DFT results

We ran DFT-r2SCAN on the (010) face of monoclinic Ti8ON3 (P2/m) and found that its surface energy is 2.59 J/m².
When the (010) face of Magnéli phase V6O11 is calculated with r2SCAN+rVV10, the surface energy is 1.31 J/m².
When the (001) face of tetragonal AgCuMgSiTe4 (I-4) is calculated with r2SCAN+rVV10, the surface energy is 0.54 J/m².
When the (100) face of orthorhombic MgCd2Te3 (Imm2) is calculated with r2SCAN+rVV10, the surface energy is 0.37 J/m².
We ran r2SCAN+rVV10 on the (11-20) face of rhombohedral As2TeSe2 (R3m) and found that its surface energy is 0.46 J/m².
We ran r2SCAN+rVV10 on the (201) face of cubic SrPtAs (P2_13) and found that its surface energy is 0.90 J/m².
We ran DFT-r2SCAN on the (102) surface of TiIr3Al2 (P4/mmm) and found that its surface energy is 2.47 J/m².
When the (101) face of tetragonal BaPbCl2F2 (P4mm) is calculated with r2SCAN+rVV10, the surface energy is 0.53 J/m².